Relaxed structures from a DFT study of B on P's site in InAl3P4 (P-43m)

They can include metastable forms and reference structures, such as a clean host or a free molecule. Learned potentials proposed many of the starting structures, and made any amorphous part.

A periodic cell (Al18BIn6P23, charge +1, net moment 3 μB), relaxed in HSE06:
48
Lattice="-5.5794 -5.5794 5.5794 -5.5794 5.5794 5.5794 -5.5794 0 -11.1589" pbc="T T T"
P -7.007 -1.414 -9.677
Al -8.37 0.005 -8.341
P -9.717 -1.471 -7.007
P -7.008 1.447 -7.032
Al -8.385 -2.806 -5.557
In -11.156 0.022 -5.575
In -5.578 -0.01 -5.559
Al -8.354 2.794 -5.572
In -11.088 -5.501 -5.507
B -9.669 -4.092 -4.086
P -12.586 -1.466 -4.13
P -7.054 -1.477 -4.098
P -9.698 1.469 -4.116
Al -11.137 -2.809 -2.804
Al -13.933 0.006 -2.797
Al -8.362 0.021 -2.785
Al -2.767 0.007 -2.763
Al -11.157 2.797 -2.779
P -7.044 -4.104 -1.471
P -9.67 -1.482 -1.475
P -9.711 4.152 -1.468
P -15.256 -1.413 -1.417
P -4.112 -1.444 -1.446
P -12.626 1.454 -1.436
P -7.027 1.465 -1.446
Al -8.361 -2.796 0.021
In -11.149 -0.013 -0.018
In -5.57 0.01 0.015
Al -8.354 2.811 -0.004
P -12.621 -1.43 1.45
P -9.695 1.459 1.436
P -9.702 -4.123 1.482
P -7.03 -1.45 1.464
P -4.126 1.469 1.49
P -7.03 4.141 1.463
Al -11.163 -2.774 2.804
Al -5.572 -2.79 2.785
Al -13.962 0.033 2.772
Al -8.365 0.011 2.789
Al -11.136 2.792 2.793
Al -5.581 2.822 2.818
P -9.697 -1.446 4.125
P -7.032 1.468 4.126
P -7.007 -4.1 4.165
Al -8.381 -2.78 5.598
In -11.153 0.002 5.576
Al -8.342 2.817 5.58
P -9.685 1.47 7.025

A periodic cell (Al18BIn6P23, net moment 2 μB), relaxed in HSE06 with forces of up to 0.12 eV/Å left:
48
Lattice="-5.5794 -5.5794 5.5794 -5.5794 5.5794 5.5794 -5.5794 0 -11.1589" pbc="T T T"
P -7.027 -1.434 -9.685
Al -8.386 -0.033 -8.319
P -9.684 -1.535 -6.963
P -7.061 1.453 -7.03
In -5.585 -0.017 -5.608
Al -8.376 2.802 -5.579
Al -8.37 -2.96 -5.472
In -11.119 -5.45 -5.446
B -9.704 -4.063 -4.089
P -7.034 -1.481 -4.136
P -9.706 1.446 -4.133
Al -11.152 -2.939 -2.911
Al -13.947 0.002 -2.78
Al -8.373 -0.022 -2.807
Al -2.781 0.002 -2.779
Al -11.139 2.804 -2.793
P -7.037 -4.11 -1.493
P -9.714 -1.524 -1.53
P -12.59 1.454 -1.467
P -7.04 1.45 -1.472
P -9.67 4.191 -1.529
P -15.304 -1.391 -1.397
P -4.121 -1.444 -1.445
In -11.132 -0.041 -0.057
Al -8.376 -2.794 -0.024
In -5.582 0.018 0.015
Al -8.366 2.817 -0.036
P -9.703 -4.135 1.445
P -7.037 -1.465 1.45
P -12.603 -1.445 1.432
P -9.704 1.456 1.413
P -7.034 4.139 1.445
P -4.124 1.461 1.497
Al -13.953 0.112 2.635
Al -11.162 -2.79 2.776
Al -5.577 -2.787 2.807
Al -8.366 0.014 2.771
Al -11.139 2.8 2.779
Al -5.589 2.823 2.818
P -9.706 -1.45 4.108
P -7.028 1.452 4.132
P -7.03 -4.116 4.153
Al -8.386 -2.777 5.588
In -11.159 0.009 5.558
In -5.585 -0.034 5.586
Al -8.354 2.803 5.58
P -9.703 1.467 7.034
P -7.052 -1.471 7.051

A periodic cell (Al18BIn6P23, charge -2), relaxed in HSE06:
48
Lattice="-5.5794 -5.5794 5.5794 -5.5794 5.5794 5.5794 -5.5794 0 -11.1589" pbc="T T T"
Al -8.346 -0.021 -8.352
P -7.009 1.477 -7.069
P -9.674 -1.484 -7.013
In -11.151 -0.032 -5.583
In -5.601 -0.021 -5.612
Al -8.357 2.792 -5.605
In -10.961 -5.402 -5.394
Al -8.532 -2.957 -5.402
B -9.688 -4.113 -4.113
P -12.583 -1.483 -4.106
P -7.051 -1.465 -4.143
P -9.704 1.453 -4.129
Al -10.974 -2.956 -2.956
Al -5.607 -2.78 -2.793
Al -13.927 -0.023 -2.777
Al -8.368 -0.015 -2.793
Al -2.775 0.02 -2.784
Al -11.183 2.792 -2.784
P -7.055 -4.135 -1.476
P -9.715 -1.467 -1.474
P -4.117 -1.458 -1.463
P -7.033 1.46 -1.456
P -9.689 4.145 -1.496
P -12.645 1.475 -1.435
Al -8.368 -2.781 -0.024
In -11.189 -0.024 -0.03
In -5.572 0.003 -0.001
Al -8.392 2.809 -0.023
P -9.71 -4.128 1.44
P -9.721 1.456 1.44
P -7.03 -1.456 1.458
P -12.652 -1.431 1.468
P -4.115 1.453 1.459
P -7.036 4.121 1.451
Al -14.118 0.175 2.621
Al -11.177 -2.773 2.76
Al -5.572 -2.793 2.816
Al -8.379 0.008 2.78
Al -5.565 2.803 2.804
P -7.002 -4.157 4.149
P -9.704 -1.462 4.121
P -7.035 1.451 4.122
P -4.149 4.148 4.146
Al -8.334 -2.791 5.577
In -11.171 0.014 5.561
Al -8.351 2.802 5.594
P -9.698 1.445 7.033
P -7.006 4.152 7.001

A periodic cell (Al18BIn6P23, charge -1, net moment 1 μB), relaxed in HSE06:
48
Lattice="-5.5794 -5.5794 5.5794 -5.5794 5.5794 5.5794 -5.5794 0 -11.1589" pbc="T T T"
P -7.012 -1.424 -9.696
Al -8.374 -0.015 -8.335
P -7.033 1.468 -7.058
P -9.688 -1.491 -7.016
In -5.59 -0.025 -5.615
Al -8.354 2.793 -5.583
Al -8.487 -2.941 -5.463
In -11.067 -5.413 -5.41
P -7.046 -1.48 -4.152
B -9.624 -4.095 -4.091
P -12.613 -1.481 -4.114
P -9.708 1.452 -4.132
Al -11.082 -2.978 -2.975
Al -5.593 -2.794 -2.805
Al -13.926 -0.003 -2.78
Al -8.37 -0.029 -2.813
Al -2.778 0.01 -2.779
Al -11.157 2.791 -2.774
Al -5.591 2.787 -2.81
P -7.051 -4.139 -1.489
P -9.717 -1.523 -1.531
P -4.123 -1.456 -1.458
P -7.04 1.442 -1.465
P -12.622 1.467 -1.45
P -9.672 4.137 -1.487
P -15.291 -1.389 -1.391
In -11.171 -0.053 -0.056
Al -8.373 -2.801 -0.035
In -5.571 0.014 0.01
Al -8.377 2.794 -0.016
P -9.707 -4.136 1.44
P -7.043 -1.458 1.44
P -9.719 1.435 1.422
P -12.626 -1.448 1.462
P -4.118 1.474 1.482
P -7.033 4.128 1.456
Al -14.069 0.113 2.639
Al -5.58 -2.779 2.797
Al -8.374 0.009 2.777
Al -5.576 2.827 2.827
P -9.714 -1.452 4.112
P -7.032 1.457 4.13
P -7.014 -4.122 4.154
Al -8.372 -2.773 5.576
In -11.168 0.016 5.562
In -5.578 -0.032 5.578
Al -8.352 2.808 5.589
P -9.7 1.456 7.037

A periodic cell (Al18BIn6P23), relaxed in HSE06 with forces of up to 0.13 eV/Å left:
48
Lattice="-5.5794 -5.5794 5.5794 -5.5794 5.5794 5.5794 -5.5794 0 -11.1589" pbc="T T T"
P -7.017 -1.421 -9.622
Al -8.39 0.021 -8.301
P -9.69 -1.473 -7
P -7.034 1.472 -7.022
In -11.15 -0.009 -5.562
In -5.567 -0.011 -5.59
Al -8.445 -2.906 -5.497
Al -8.334 2.796 -5.538
P -12.616 -1.453 -4.104
P -7.035 -1.478 -4.142
P -9.695 1.458 -4.113
B -9.533 -4.01 -3.994
Al -11.149 -2.964 -2.954
Al -13.905 0.039 -2.776
Al -8.354 -0.024 -2.804
Al -2.779 0.014 -2.779
Al -11.114 2.795 -2.741
P -7.033 -4.119 -1.475
P -9.703 -1.544 -1.549
P -7.031 1.45 -1.453
P -9.653 4.149 -1.457
P -15.239 -1.367 -1.368
P -4.11 -1.441 -1.443
P -12.591 1.475 -1.44
Al -8.36 -2.794 -0.022
In -11.145 -0.054 -0.046
In -5.568 0.025 0.022
In -0.073 0.046 0.032
Al -8.356 2.799 0.005
P -9.703 1.443 1.431
P -9.696 -4.113 1.457
P -12.599 -1.44 1.474
P -7.04 -1.442 1.453
P -4.121 1.49 1.499
P -7.015 4.144 1.474
Al -14.018 0.085 2.689
Al -11.158 -2.784 2.793
Al -5.559 -2.747 2.788
Al -8.366 0.023 2.793
Al -11.153 2.794 2.783
Al -5.574 2.842 2.844
P -7.034 -4.053 4.147
P -9.708 -1.437 4.126
P -7.022 1.475 4.148
Al -8.392 -2.737 5.609
In -11.158 0.027 5.575
Al -8.348 2.819 5.597
P -9.693 1.472 7.047

A periodic cell (Al18BIn6P23, charge +2), relaxed in HSE06 with forces of up to 0.12 eV/Å left:
48
Lattice="-5.5794 -5.5794 5.5794 -5.5794 5.5794 5.5794 -5.5794 0 -11.1589" pbc="T T T"
P -7.046 -1.483 -9.631
P -7.063 1.405 -6.984
Al -8.33 -2.805 -5.651
In -5.577 -0.014 -5.538
Al -8.392 2.731 -5.536
B -9.837 -3.424 -4.221
P -7.047 -1.499 -4.118
P -9.712 1.404 -4.109
Al -8.367 -0.031 -2.78
Al -2.785 -0.034 -2.777
Al -11.14 2.728 -2.785
Al -5.551 2.723 -2.758
Al -11.297 -2.801 -2.75
P -7.048 -4.117 -1.467
P -9.709 -1.514 -1.483
P -12.594 1.41 -1.456
P -15.232 -1.473 -1.447
P -4.12 -1.481 -1.444
P -7.037 1.419 -1.44
P -9.736 4.06 -1.392
Al -8.399 -2.814 0.021
In -11.125 -0.026 -0.008
In -5.58 -0.033 0.005
Al -8.346 2.73 0.052
P -12.557 -1.527 1.426
P -7.05 -1.477 1.447
P -9.689 -4.164 1.475
P -9.699 1.406 1.47
P -4.128 1.431 1.456
P -7.02 4.113 1.47
Al -5.582 -2.781 2.772
Al -8.357 -0.027 2.804
Al -2.817 0.006 2.809
Al -11.133 2.769 2.767
Al -5.578 2.755 2.787
Al -13.627 -0.369 3.109
P -7.034 -4.087 4.143
P -9.706 -1.476 4.123
P -4.142 -1.467 4.121
P -7.03 1.441 4.133
In -5.786 5.353 5.398
Al -8.403 -2.786 5.607
In -11.138 -0.028 5.593
In -5.59 -0.015 5.579
Al -8.374 2.761 5.579
P -7.073 -1.443 7.031
P -9.719 1.458 7.039
Al -8.381 0.02 8.357

A periodic cell (Al18BIn6P23, charge +4), relaxed in DD-RSH-CAM:
48
Lattice="-5.5794 -5.5794 5.5794 -5.5794 5.5794 5.5794 -5.5794 0 -11.1589" pbc="T T T"
P -6.974 1.474 -7.147
Al -8.236 -2.568 -5.872
Al -8.364 2.728 -5.655
In -5.601 0.055 -5.648
P -12.572 -1.491 -4.157
P -9.711 1.442 -4.195
P -4.187 1.387 -4.086
P -7.263 -1.608 -3.99
B -8.781 -2.769 -2.974
Al -11.024 -2.766 -2.897
Al -11.177 2.724 -2.871
Al -2.829 -0.027 -2.769
Al -8.399 0.146 -2.753
Al -5.588 2.747 -2.769
P -7.517 -3.892 -1.834
P -4.157 -1.501 -1.475
P -12.643 1.412 -1.513
P -9.618 -1.423 -1.436
P -7.02 1.466 -1.418
P -9.829 3.974 -1.375
In -5.595 -0.056 -0.011
In -11.249 0.025 0.013
Al -8.387 2.711 0.042
Al -8.436 -2.795 0.117
P -12.609 -1.555 1.399
P -9.717 1.372 1.449
P -4.149 1.447 1.399
P -7.105 4.121 1.45
P -7.034 -1.494 1.465
P -1.488 -1.482 1.469
Al -2.797 0.047 2.721
Al -5.589 2.753 2.744
Al -5.58 -2.814 2.758
Al -8.341 -0.019 2.782
Al -11.127 2.73 2.76
Al -13.78 -0.432 3.051
P -4.173 -1.395 4.038
P -7.053 -4.1 4.096
P -9.692 -1.474 4.065
P -7.044 1.46 4.087
In -5.798 5.328 5.33
In -5.62 0.003 5.54
Al -8.377 2.768 5.526
Al -8.376 -2.802 5.579
In -10.995 -0.202 5.735
P -9.692 1.464 7.012
Al -8.362 -0.043 8.303
P -9.661 -1.489 9.645

A periodic cell (Al18BIn6P23, charge +3, net moment 1 μB), relaxed in DD-RSH-CAM with forces of up to 0.10 eV/Å left:
48
Lattice="-5.5794 -5.5794 5.5794 -5.5794 5.5794 5.5794 -5.5794 0 -11.1589" pbc="T T T"
P -7.076 -1.494 -9.649
P -7.045 1.47 -7.096
P -9.684 -1.482 -6.972
In -5.457 0.135 -5.708
Al -8.408 2.729 -5.605
Al -8.406 -2.635 -5.327
P -6.877 -1.261 -4.201
P -9.736 1.455 -4.127
B -9.048 -3.066 -3.066
Al -11.229 -2.789 -2.856
Al -8.25 0.123 -2.867
Al -2.803 0.006 -2.784
Al -13.939 0.056 -2.766
Al -11.213 2.722 -2.767
P -7.527 -3.86 -2.007
P -9.512 -1.498 -1.625
P -15.242 -1.457 -1.485
P -4.129 -1.504 -1.508
P -6.972 1.488 -1.452
P -9.732 4.037 -1.46
P -12.742 1.53 -1.344
In -11.177 -0.007 -0.153
Al -8.319 -2.759 0.025
In -5.537 -0.014 -0.035
Al -8.356 2.739 -0.013
P -12.507 -1.573 1.31
P -9.621 -4.098 1.432
P -6.976 -1.452 1.449
P -9.698 1.374 1.367
P -4.118 1.443 1.452
P -7.087 4.121 1.451
Al -11.128 2.824 2.62
Al -8.325 0.015 2.744
Al -11.099 -2.834 2.764
Al -5.559 -2.763 2.821
Al -2.821 -0.012 2.81
Al -5.575 2.772 2.76
Al -13.681 -0.441 2.938
P -7.051 -4.073 4.13
P -9.667 -1.451 4.051
P -7.035 1.474 4.091
In -5.811 5.345 5.38
In -5.586 0.02 5.542
Al -8.373 2.781 5.535
Al -8.384 -2.772 5.616
In -10.963 -0.193 5.753
P -7.044 -1.403 7.025
P -9.702 1.507 7.038

A periodic cell (Al18BIn6P23, charge +2, net moment 2 μB), relaxed in DD-RSH-CAM:
48
Lattice="-5.5794 -5.5794 5.5794 -5.5794 5.5794 5.5794 -5.5794 0 -11.1589" pbc="T T T"
P -7.058 -1.487 -9.632
P -9.716 -1.496 -7.018
P -7.05 1.416 -7.011
Al -8.333 -2.789 -5.603
In -5.584 -0.043 -5.576
Al -8.373 2.754 -5.542
P -7.058 -1.511 -4.071
P -9.713 1.42 -4.121
B -9.389 -3.832 -3.784
Al -11.222 -2.798 -2.756
Al -8.37 0.002 -2.781
Al -2.809 -0.02 -2.788
Al -11.135 2.751 -2.78
Al -5.592 2.764 -2.766
P -7.056 -4.111 -1.473
P -15.232 -1.475 -1.453
P -9.663 -1.527 -1.488
P -12.615 1.427 -1.458
P -9.707 4.099 -1.451
P -4.114 -1.48 -1.446
P -7.041 1.435 -1.443
Al -8.374 -2.829 0.035
In -11.167 -0.046 -0.016
In -5.587 -0.032 0.004
Al -8.357 2.766 0.014
P -9.696 1.412 1.437
P -9.73 -4.151 1.471
P -12.617 -1.481 1.457
P -7.043 -1.483 1.465
P -4.136 1.431 1.469
P -7.048 4.115 1.47
Al -5.573 -2.803 2.772
Al -13.919 -0.057 2.824
Al -8.364 -0.021 2.794
Al -2.821 -0.005 2.818
Al -11.121 2.75 2.791
Al -5.594 2.769 2.788
P -7.062 -4.085 4.123
P -9.704 -1.478 4.112
P -7.037 1.44 4.128
In -5.795 5.37 5.39
Al -8.413 -2.794 5.606
In -11.169 -0.049 5.567
In -5.592 -0.023 5.577
Al -8.376 2.757 5.58
P -7.044 -1.484 7.033
P -9.723 1.435 7.025
Al -8.37 0.003 8.347

A periodic cell (Al18BIn6P23, charge +1, net moment 3 μB), relaxed in DD-RSH-CAM:
48
Lattice="-5.5794 -5.5794 5.5794 -5.5794 5.5794 5.5794 -5.5794 0 -11.1589" pbc="T T T"
P -7.01 -1.415 -9.677
Al -8.37 0.006 -8.342
P -9.714 -1.473 -7.011
P -7.012 1.45 -7.032
Al -8.385 -2.806 -5.558
In -11.156 0.021 -5.575
In -5.579 -0.011 -5.56
Al -8.355 2.795 -5.572
In -11.083 -5.497 -5.502
B -9.662 -4.084 -4.078
P -12.59 -1.466 -4.127
P -7.057 -1.48 -4.095
P -9.696 1.471 -4.114
Al -11.139 -2.809 -2.804
Al -13.935 0.007 -2.796
Al -8.362 0.021 -2.785
Al -2.767 0.007 -2.763
Al -11.157 2.798 -2.78
P -7.047 -4.102 -1.473
P -9.666 -1.485 -1.478
P -9.708 4.148 -1.47
P -15.255 -1.415 -1.42
P -4.11 -1.447 -1.449
P -12.627 1.457 -1.439
P -7.029 1.466 -1.447
Al -8.361 -2.796 0.021
In -11.149 -0.014 -0.02
In -5.569 0.009 0.015
Al -8.354 2.811 -0.004
P -9.693 1.46 1.437
P -9.7 -4.121 1.484
P -7.032 -1.452 1.466
P -12.622 -1.433 1.452
P -4.124 1.472 1.492
P -7.032 4.139 1.465
Al -11.162 -2.775 2.804
Al -5.573 -2.79 2.786
Al -13.962 0.031 2.772
Al -8.365 0.011 2.79
Al -11.137 2.791 2.792
Al -5.582 2.822 2.818
P -9.695 -1.449 4.123
P -7.034 1.47 4.124
P -7.009 -4.1 4.164
Al -8.38 -2.78 5.598
In -11.153 0.002 5.576
Al -8.342 2.817 5.579
P -9.684 1.472 7.027

A periodic cell (Al18BIn6P23, net moment 2 μB), relaxed in DD-RSH-CAM with forces of up to 0.12 eV/Å left:
48
Lattice="-5.5794 -5.5794 5.5794 -5.5794 5.5794 5.5794 -5.5794 0 -11.1589" pbc="T T T"
P -7.028 -1.435 -9.684
Al -8.385 -0.033 -8.319
P -9.682 -1.537 -6.967
P -7.064 1.456 -7.03
In -5.585 -0.018 -5.609
Al -8.377 2.803 -5.579
Al -8.371 -2.959 -5.475
In -11.114 -5.449 -5.444
B -9.699 -4.056 -4.082
P -7.037 -1.484 -4.134
P -9.705 1.448 -4.132
Al -11.154 -2.938 -2.908
Al -13.948 0.002 -2.779
Al -8.374 -0.022 -2.807
Al -2.781 0.002 -2.778
Al -11.139 2.804 -2.794
P -7.04 -4.107 -1.495
P -9.711 -1.526 -1.532
P -12.592 1.456 -1.47
P -7.042 1.452 -1.473
P -9.667 4.187 -1.53
P -15.303 -1.394 -1.4
P -4.118 -1.447 -1.448
In -11.133 -0.042 -0.058
Al -8.377 -2.793 -0.024
In -5.581 0.018 0.014
Al -8.366 2.816 -0.036
P -9.701 -4.134 1.447
P -12.605 -1.447 1.434
P -9.704 1.458 1.415
P -7.037 4.138 1.447
P -7.039 -1.467 1.452
P -4.122 1.463 1.498
Al -13.954 0.11 2.637
Al -11.162 -2.79 2.776
Al -5.578 -2.787 2.808
Al -8.366 0.015 2.771
Al -11.139 2.8 2.779
Al -5.589 2.822 2.817
P -9.703 -1.453 4.105
P -7.03 1.454 4.13
P -7.031 -4.115 4.152
Al -8.385 -2.776 5.588
In -11.159 0.009 5.557
In -5.585 -0.035 5.585
Al -8.354 2.803 5.58
P -9.702 1.469 7.036
P -7.054 -1.473 7.054

A periodic cell (Al18BIn6P23, charge -2), relaxed in DD-RSH-CAM:
48
Lattice="-5.5794 -5.5794 5.5794 -5.5794 5.5794 5.5794 -5.5794 0 -11.1589" pbc="T T T"
Al -8.346 -0.021 -8.353
P -7.01 1.479 -7.071
P -9.671 -1.487 -7.017
In -11.151 -0.032 -5.584
In -5.601 -0.022 -5.613
Al -8.358 2.792 -5.605
In -10.96 -5.401 -5.394
Al -8.531 -2.955 -5.403
B -9.684 -4.108 -4.109
P -12.586 -1.484 -4.103
P -7.053 -1.466 -4.141
P -9.703 1.455 -4.127
Al -10.975 -2.955 -2.954
Al -5.607 -2.78 -2.792
Al -13.927 -0.023 -2.777
Al -8.368 -0.014 -2.792
Al -2.775 0.02 -2.785
Al -11.184 2.792 -2.784
P -7.057 -4.133 -1.477
P -9.713 -1.469 -1.476
P -4.114 -1.46 -1.465
P -7.035 1.462 -1.458
P -9.686 4.141 -1.499
P -12.648 1.477 -1.436
Al -8.368 -2.78 -0.024
In -11.189 -0.024 -0.03
In -5.572 0.002 -0.002
Al -8.392 2.809 -0.022
P -9.708 -4.126 1.441
P -9.72 1.458 1.442
P -7.033 -1.457 1.46
P -12.655 -1.433 1.47
P -4.113 1.455 1.46
P -7.038 4.119 1.453
Al -14.117 0.174 2.623
Al -11.177 -2.773 2.76
Al -5.573 -2.793 2.816
Al -8.379 0.009 2.78
Al -5.565 2.802 2.804
P -7.003 -4.157 4.149
P -9.701 -1.464 4.118
P -7.037 1.453 4.121
P -4.149 4.146 4.144
Al -8.334 -2.791 5.576
In -11.171 0.013 5.56
Al -8.351 2.802 5.594
P -9.697 1.447 7.035
P -7.007 4.151 7.001

A periodic cell (Al18BIn6P23, charge -1, net moment 1 μB), relaxed in DD-RSH-CAM:
48
Lattice="-5.5794 -5.5794 5.5794 -5.5794 5.5794 5.5794 -5.5794 0 -11.1589" pbc="T T T"
P -7.013 -1.425 -9.695
Al -8.373 -0.015 -8.335
P -7.035 1.471 -7.059
P -9.686 -1.493 -7.02
In -5.591 -0.025 -5.615
Al -8.355 2.793 -5.583
Al -8.487 -2.94 -5.465
In -11.062 -5.413 -5.409
P -7.049 -1.482 -4.15
B -9.62 -4.089 -4.085
P -12.616 -1.482 -4.111
P -9.706 1.453 -4.131
Al -11.082 -2.976 -2.973
Al -5.594 -2.794 -2.804
Al -13.927 -0.003 -2.78
Al -8.371 -0.028 -2.812
Al -2.778 0.01 -2.779
Al -11.158 2.791 -2.774
Al -5.59 2.787 -2.81
P -7.054 -4.138 -1.491
P -9.715 -1.525 -1.533
P -4.12 -1.458 -1.461
P -7.042 1.444 -1.466
P -12.625 1.469 -1.452
P -9.67 4.133 -1.489
P -15.289 -1.393 -1.395
In -11.171 -0.053 -0.056
Al -8.373 -2.801 -0.035
In -5.57 0.014 0.009
Al -8.377 2.793 -0.016
P -9.706 -4.135 1.442
P -7.046 -1.459 1.442
P -9.718 1.437 1.424
P -12.628 -1.45 1.464
P -4.116 1.476 1.483
P -7.035 4.127 1.458
Al -14.069 0.111 2.64
Al -5.581 -2.779 2.797
Al -8.374 0.01 2.777
Al -5.576 2.827 2.826
P -9.712 -1.455 4.109
P -7.034 1.459 4.128
P -7.014 -4.122 4.154
Al -8.371 -2.772 5.576
In -11.168 0.016 5.561
In -5.578 -0.033 5.577
Al -8.352 2.808 5.589
P -9.699 1.459 7.039

A periodic cell (Al18BIn6P23), relaxed in DD-RSH-CAM:
48
Lattice="-5.5794 -5.5794 5.5794 -5.5794 5.5794 5.5794 -5.5794 0 -11.1589" pbc="T T T"
P -7.019 -1.421 -9.619
Al -8.39 0.023 -8.301
P -9.686 -1.476 -7.005
P -7.037 1.475 -7.022
In -11.149 -0.011 -5.564
In -5.566 -0.012 -5.593
Al -8.444 -2.903 -5.5
Al -8.335 2.797 -5.537
P -12.62 -1.452 -4.101
P -7.037 -1.478 -4.141
P -9.694 1.459 -4.111
B -9.53 -4.007 -3.991
Al -11.153 -2.962 -2.953
Al -13.906 0.04 -2.776
Al -8.355 -0.022 -2.804
Al -2.778 0.015 -2.778
Al -11.115 2.795 -2.742
P -9.7 -1.547 -1.553
P -7.036 -4.118 -1.476
P -7.034 1.451 -1.453
P -9.65 4.144 -1.46
P -15.235 -1.369 -1.371
P -4.107 -1.445 -1.447
P -12.593 1.478 -1.441
Al -8.36 -2.793 -0.022
In -11.145 -0.056 -0.048
In -5.566 0.023 0.021
In -0.066 0.049 0.037
Al -8.356 2.798 0.006
P -9.704 1.444 1.432
P -9.693 -4.112 1.459
P -12.601 -1.442 1.477
P -7.043 -1.443 1.455
P -4.12 1.493 1.501
P -7.019 4.143 1.476
Al -14.018 0.081 2.692
Al -11.158 -2.786 2.793
Al -5.561 -2.747 2.787
Al -8.367 0.025 2.793
Al -11.154 2.794 2.783
Al -5.575 2.843 2.845
P -7.035 -4.051 4.147
P -9.705 -1.44 4.122
P -7.024 1.476 4.147
Al -8.392 -2.736 5.609
In -11.156 0.024 5.574
Al -8.348 2.821 5.598
P -9.692 1.474 7.048

A periodic cell (Al18BIn6P23, charge +2), relaxed in DD-RSH-CAM with forces of up to 0.10 eV/Å left:
48
Lattice="-5.5794 -5.5794 5.5794 -5.5794 5.5794 5.5794 -5.5794 0 -11.1589" pbc="T T T"
P -7.052 -1.483 -9.627
P -7.073 1.4 -6.984
Al -8.328 -2.814 -5.656
In -5.58 -0.02 -5.539
Al -8.396 2.735 -5.541
B -9.832 -3.391 -4.224
P -7.049 -1.502 -4.12
P -9.707 1.405 -4.108
Al -8.361 -0.032 -2.784
Al -2.787 -0.035 -2.776
Al -11.137 2.732 -2.791
Al -5.55 2.721 -2.763
Al -11.297 -2.813 -2.742
P -7.048 -4.114 -1.474
P -9.699 -1.519 -1.493
P -12.592 1.41 -1.463
P -15.232 -1.466 -1.445
P -4.119 -1.481 -1.445
P -7.037 1.421 -1.445
P -9.734 4.053 -1.394
Al -8.401 -2.819 0.018
In -11.118 -0.023 -0.013
In -5.585 -0.031 0.008
Al -8.339 2.729 0.052
P -12.554 -1.53 1.419
P -7.058 -1.48 1.447
P -9.689 -4.165 1.472
P -9.694 1.41 1.471
P -4.131 1.434 1.465
P -7.021 4.112 1.474
Al -5.588 -2.782 2.77
Al -8.357 -0.027 2.807
Al -2.826 -0.002 2.814
Al -11.13 2.773 2.768
Al -5.58 2.761 2.797
Al -13.625 -0.376 3.111
P -7.044 -4.081 4.138
P -9.707 -1.48 4.121
P -4.147 -1.477 4.123
P -7.034 1.444 4.134
In -5.776 5.38 5.417
Al -8.409 -2.788 5.608
In -11.137 -0.027 5.596
In -5.592 -0.016 5.583
Al -8.372 2.765 5.58
P -7.071 -1.455 7.036
P -9.713 1.461 7.045
Al -8.377 0.014 8.355

A periodic cell (Al18BIn6P23, charge +4), relaxed in r2SCAN with forces of up to 0.13 eV/Å left:
48
Lattice="-5.5794 -5.5794 5.5794 -5.5794 5.5794 5.5794 -5.5794 0 -11.1589" pbc="T T T"
P -6.974 1.474 -7.147
Al -8.236 -2.568 -5.872
Al -8.364 2.728 -5.655
In -5.601 0.055 -5.648
P -12.572 -1.491 -4.157
P -9.711 1.442 -4.195
P -4.187 1.387 -4.086
P -7.263 -1.608 -3.99
B -8.781 -2.769 -2.974
Al -11.024 -2.766 -2.897
Al -11.177 2.724 -2.871
Al -2.829 -0.027 -2.769
Al -8.399 0.146 -2.753
Al -5.588 2.747 -2.769
P -7.517 -3.892 -1.834
P -4.157 -1.501 -1.475
P -12.643 1.412 -1.513
P -9.618 -1.423 -1.436
P -7.02 1.466 -1.418
P -9.829 3.974 -1.375
In -5.595 -0.056 -0.011
In -11.249 0.025 0.013
Al -8.387 2.711 0.042
Al -8.436 -2.795 0.117
P -12.609 -1.555 1.399
P -9.717 1.372 1.449
P -4.149 1.447 1.399
P -7.105 4.121 1.45
P -7.034 -1.494 1.465
P -1.488 -1.482 1.469
Al -2.797 0.047 2.721
Al -5.589 2.753 2.744
Al -5.58 -2.814 2.758
Al -8.341 -0.019 2.782
Al -11.127 2.73 2.76
Al -13.78 -0.432 3.051
P -4.173 -1.395 4.038
P -7.053 -4.1 4.096
P -9.692 -1.474 4.065
P -7.044 1.46 4.087
In -5.798 5.328 5.33
In -5.62 0.003 5.54
Al -8.377 2.768 5.526
Al -8.376 -2.802 5.579
In -10.995 -0.202 5.735
P -9.692 1.464 7.012
Al -8.362 -0.043 8.303
P -9.661 -1.489 9.645

A periodic cell (Al18BIn6P23, charge -1, net moment 1 μB), relaxed in DD-RSH-CAM:
48
Lattice="-5.5794 -5.5794 5.5794 -5.5794 5.5794 5.5794 -5.5794 0 -11.1589" pbc="T T T"
P -6.97 -1.388 -9.712
Al -8.349 -0.002 -8.342
P -9.683 -1.485 -7.035
P -7.031 1.47 -7.032
In -11.148 -0.027 -5.583
In -5.612 -0.042 -5.587
Al -8.35 2.8 -5.57
In -11.004 -5.394 -5.49
Al -8.529 -2.972 -5.505
P -12.595 -1.482 -4.113
P -7.099 -1.509 -4.143
P -9.706 1.458 -4.126
B -9.654 -4.088 -4.043
Al -11.06 -2.954 -2.919
Al -5.61 -2.787 -2.79
Al -13.918 -0.006 -2.805
Al -8.385 -0.025 -2.794
Al -2.782 0.013 -2.786
Al -11.154 2.803 -2.774
Al -5.595 2.795 -2.807
P -7.053 -4.133 -1.464
P -9.731 -1.493 -1.491
P -4.12 -1.451 -1.461
P -12.632 1.469 -1.464
P -7.044 1.45 -1.463
P -9.68 4.141 -1.469
P -15.27 -1.411 -1.425
Al -8.384 -2.791 -0.023
In -11.185 -0.025 -0.029
In -5.576 0.014 0.003
Al -8.379 2.797 -0.007
P -9.718 -4.135 1.446
P -7.049 -1.449 1.443
P -9.725 1.456 1.443
P -12.638 -1.43 1.481
P -4.111 1.47 1.476
P -7.027 4.134 1.455
Al -14.078 0.127 2.675
Al -5.578 -2.771 2.781
Al -8.375 0.02 2.783
Al -5.57 2.822 2.812
P -7.015 -4.113 4.133
P -9.703 -1.457 4.113
P -7.024 1.465 4.129
Al -8.356 -2.773 5.58
In -11.15 0.021 5.564
Al -8.332 2.83 5.585
P -9.684 1.472 7.026
